Simulation summary

- CoAuGa3 (space group P3m1): LDA electronic DOS in a window of about ±0.2 eV centered on the Fermi energy 0.257 states/eV per atom
- CsCl-type LiMg: PBE+D3(BJ) electronic DOS in a window of about ±0.2 eV centered on the Fermi energy 0.401 states/eV per atom, Fermi-surface average of v_F 9.282 10⁵ m/s, G_H 19.64 GPa, Young's modulus (Voigt–Reuss–Hill average) 48.27 GPa, elastic constant C11 41.96 GPa, elastic constant C12 23.50 GPa
- CePtSi2 (space group Cmcm), ε_biax = -1% in the (100) plane: PBE (remark: doubtful) electronic DOS in a window of about ±0.2 eV centered on the Fermi energy 1.405 states/eV per atom
- ZrPt3Si3Ge (space group Pm), at a pressure of 8 GPa: LDA electronic DOS in a window of about ±0.2 eV centered on the Fermi energy 0.401 states/eV per atom
- simple cubic Ge: revPBE+SOC electronic DOS in a window of about ±0.2 eV centered on the Fermi energy 0.489 states/eV per atom, Fermi-surface average of v_F 13.95 10⁵ m/s
- GaAlNAs (space group P3m1): r2SCAN electronic DOS in a window of about ±0.2 eV centered on the Fermi energy 0.081 states/eV per atom
- W2AlC (space group P63/mmc): PBEsol electronic DOS in a window of about ±0.2 eV centered on the Fermi energy 0.627 states/eV per atom
- TaWO4 (space group Cmmm), +2% biaxial strain in the (001) plane, other dimensions held: PBE electronic DOS in a window of about ±0.2 eV centered on the Fermi energy 0.455 states/eV per atom, ΔE vs. the undeformed cell 17.90 meV atom⁻¹, mean in-plane stress (negative in compression) 12.02 GPa
- MnCoGa2 (space group P4/mmm): PBE electronic DOS in a window of about ±0.2 eV centered on the Fermi energy 0.437 states/eV per atom, Fermi-surface average of v_F 4.340 10⁵ m/s, spin polarization near the Fermi level -15.95 %, max. atomic spin moment m_s 2.385 Bohr magnetons
- NbSi4C3Ge2 (space group P3m1), at 9 GPa: PBE electronic DOS in a window of about ±0.2 eV centered on the Fermi energy 0.353 states/eV per atom
- Si7C (space group P-43m): PBEsol electronic DOS in a window of about ±0.2 eV centered on the Fermi energy 0.056 states/eV per atom
- Fe2CoNi (space group P4/mmm), ε_[001] = -0.5%, uniaxial: LDA electronic DOS in a window of about ±0.2 eV centered on the Fermi energy 1.143 states/eV per atom, Fermi-surface average of v_F 2.443 10⁵ m/s, spin polarization near the Fermi level -73.86 %, max. atomic spin moment m_s 2.585 Bohr magnetons, ΔE vs. the undeformed cell 0.122 meV atom⁻¹, uniaxial normal stress (compression negative) -0.823 GPa
- HfTa2NbC4 (space group I4/mmm), +2.25% biaxial strain in (110), no Poisson relaxation: PBEsol electronic DOS in a window of about ±0.2 eV centered on the Fermi energy 0.302 states/eV per atom, ΔE vs. the undeformed cell 25.52 meV atom⁻¹, mean in-plane stress (negative in compression) 15.68 GPa
- TiSe (space group P63/mmc): PBEsol electronic DOS in a window of about ±0.2 eV centered on the Fermi energy 0.557 states/eV per atom
- InNbO2S2 (space group Cmmm): AM05 electronic DOS in a window of about ±0.2 eV centered on the Fermi energy 0.261 states/eV per atom
- WMoN2 (space group P3m1), ε_biax = -2% in the (10-10) plane: PBE electronic DOS in a window of about ±0.2 eV centered on the Fermi energy 0.686 states/eV per atom, mean in-plane stress (negative in compression) -7.226 GPa